{"formula": "CuSrO2", "sg": "Cmcm", "case": "neutral oxygen vacancy defect (6-fold site), pure-element reservoirs, 32-atom supercell", "xc": "DFT (PBEsol)", "E_form [eV]": 3.95}
{"formula": "PtBe12", "sg": "I4/mmm", "case": "neutral beryllium vacancy defect (site 1 of 3), Pt-rich limit, 52-atom supercell", "xc": "r2SCAN meta-GGA", "E_form [eV]": 0.07}
{"formula": "Pd4Ni3Co", "sg": "R-3m", "case": "neutral palladium antisite on the cobalt site, pure-element reservoirs, 32-atom supercell", "xc": "SevenNet-l3i5 (machine-learned potential)", "E_form [eV]": -0.35}
{"formula": "MoTaS2Se2", "sg": "P3m1", "case": "neutral sulfur vacancy defect (next to 3 Mo), pure-element reservoirs, 24-atom supercell", "xc": "SevenNet-l3i5 (machine-learned potential)", "remark": "doubtful: it includes the strain energy of another functional's geometry", "E_form [eV]": 2.70}